Calculations on the TlGeSbBr$_6$ (11$\bar{2}$0) surface (space group No. 149) (7.1 Å thick film) with r2SCAN yield an electron affinity of 3.59 eV.
With LDA, we obtain for a (010)-oriented slab of dicalcium manganate (film thickness ~14 Å, plane indexed on the ordered lattice, Pb replacing the outermost Ca atoms) a magnetic moment of 0.43 μB per atom.